DFT results

Compound, Space group, Theory, Interband part of Im ε(ω) at a photon energy of 0.5 eV, Interband part of Im ε(ω) at a photon energy of 0.75 eV, Interband part of Im ε(ω) at a photon energy of 1 eV, Interband part of Im ε(ω) at a photon energy of 1.25 eV, Interband part of Im ε(ω) at a photon energy of 1.5 eV, Interband part of Im ε(ω) at a photon energy of 2 eV
Ta2PdPt, #65, r²SCAN, 38, 31, 34, 35, 35, 23